compound, space group, case, method, remark, highest zone-center phonon [cm-1]
NiPtSn2, "P-3m1, No. 164", -, SevenNet-0 (machine-learned potential), without LO-TO splitting, 183
CsRbCd2P2, "P4mm, No. 99", -, GGA-PBEsol, without LO-TO splitting, 247
InAl2P3, "Pmn21, No. 31", -, PET-OMAD-S (machine-learned potential), without LO-TO splitting, 441
CsVS2, C2/c, -3% uniaxial strain along [010], SevenNet-l3i5 (machine-learned potential), without LO-TO splitting, 451
ZrTiNi2Ge4, P4mm, at 15 GPa, r²SCAN, without LO-TO splitting, 315
LaTi2Si4, I4/mmm, -, PET-OMat-S (machine-learned potential), without LO-TO splitting, 369
Lu4S3O4, "Amm2, No. 38", using the Y4S3O4 cell parameters, GGA-PBEsol, without LO-TO splitting, 544
ordered Ga0.4Al0.6N, "R3m, No. 160", -, r²SCAN, without LO-TO splitting, 853
Cu2In, "Cmcm, No. 63", +1% (001) biaxial strain, HSE, without LO-TO splitting, 206
chalcopyrite magnesium silicon arsenide, -, [001]–[100] shear strain: +3.6%, GGA-PBEsol, without LO-TO splitting, 389
Ca2InCuP2, "P-6m2, No. 187", -, vdW-DF2, doubtful: it relaxed to a cell whose proportions differ from the given one's by over 8%; without LO-TO splitting, 249
strontium aluminum tantalate, "R-3, No. 148", -, r²SCAN, without LO-TO splitting, 868
In4Se3S2, "C2/m, No. 12", -, MACE-MPA-0 (machine-learned potential), without LO-TO splitting, 227
CuIn4AlS8, P-42m, on the lattice of CuIn4AlSe8, GGA-PBEsol, without LO-TO splitting, 406
CuCdAlS3, "Cm, No. 8", +2% biaxial (001) strain at constant perpendicular cell length, HSE, without LO-TO splitting, 458
Eu4Pt, "P2/m, No. 10", -, HSE, without LO-TO splitting, 109
Zr2Au3In2, "R-3m, No. 166", -, SevenNet-l3i5 (machine-learned potential), doubtful: it relaxed to a cell whose proportions differ from the given one's by over 8%; without LO-TO splitting, 159
EuNiGe3, "I4mm, No. 107", -, r²SCAN, without LO-TO splitting, 253
NaLaIn2Cl6, "R3, No. 146", -, r²SCAN, without LO-TO splitting, 257
BaIn2Ga2, I4/mmm, +2.4% biaxial strain in the (110) plane, PET-MAD-S 1.6 (machine-learned potential), without LO-TO splitting, 185
Al3W2V, P4/mmm, -, GGA-PBEsol, without LO-TO splitting, 359
Sc3In2Al2N7, R-3m, +1% biaxial strain in the (0001) plane, GGA-PBEsol, without LO-TO splitting, 675
Te2O2I7Br, "P1, No. 1", -, r2SCAN+rVV10, without LO-TO splitting, 833
Bi2Se2IBr, "Pm, No. 6", -, MACE-MPA-0+D3(BJ) (machine-learned potential), without LO-TO splitting, 177